Crystal & System & Method & Bond distance of the new Co-O bond in the final state [angstrom] \\
\hline
H/O/TiN(111) with a full O layer on the next-layer N sites and an H:O ratio of 1:3, H sitting on O & reaction CoCp(CO)2 → Co(C5H5)(CO)* + CO (CoCp(CO)2 = dicarbonyl(cyclopentadienyl)cobalt), supercell area of 0.93 nm² & r2SCAN+rVV10 & 1.96 \\